Simulation summary

At the r²SCAN level, an O atom (bonded to 4 Ga; to 3 Ga without the defect; 3.19 Å from the defect) at an O vacancy (charge 0; the missing O was bonded to 2 Ga; nearest metals Ga at 1.6 Å, Ga at 1.7 Å, Ga at 2.6 Å, In at 3.3 Å and In at 3.5 Å) in amorphous In-Ga oxide (In:Ga = 1:2) (remark: such values missed their lab check; a learned potential made the glass) shows an oxygen-17 quadrupolar coupling C_Q of -3.99 MHz and a quadrupole asymmetry parameter η of 0.73.
According to LAK on r2SCAN geometries, an O atom (bonded to 2 In and 2 Zn; 2.68 Å from the defect) at an O vacancy (charge +2; the missing O was bonded to 3 In and 1 Ga; nearest metals In at 2.0 Å, In at 2.2 Å, Ga at 2.4 Å, In at 2.8 Å and Zn at 3.6 Å) in InGaZnO₄ (amorphous, low density, 4.75 g/cm³) (remark: such values missed their lab check; a learned potential made the glass; includes a lasting rearrangement of the glass; the sign means little, as η is near 1) has an oxygen-17 quadrupolar coupling C_Q of -3.51 MHz.
At the HSE06 on r2SCAN geometries level, an O atom (bonded to 2 In and 1 Ga; 2.48 Å from the defect) at interstitial H (charge +1; as a hydroxyl; nearest metals Ga at 2.5 Å, In at 2.6 Å, In at 2.8 Å, In at 3.1 Å and In at 3.3 Å) in amorphous mixed oxide of indium, gallium and zinc in the atomic proportions 3:2:1 (remark: such values missed their lab check; a learned potential made the glass) shows an oxygen-17 quadrupolar coupling C_Q of 5.53 MHz.
According to LAK on r2SCAN geometries, an O atom (bonded to 2 In and 2 Ga; 2.78 Å from the defect) at an O vacancy with one H 4.0 Å away (charge -1; as H on metal; the missing O was bonded to 4 In; the metals nearest to the vacant site are In at 1.7 Å, In at 1.9 Å, In at 2.0 Å, Zn at 3.7 Å and Ga at 3.8 Å) in amorphous mixed oxide of indium, gallium and zinc in the atomic proportions 4:1:1 (remark: such values missed their lab check; a learned potential made the glass; metals trap two of the electrons, and in HSE06 such forms are almost never as stable as charge +1) has an oxygen-17 quadrupolar coupling C_Q of 3.88 MHz.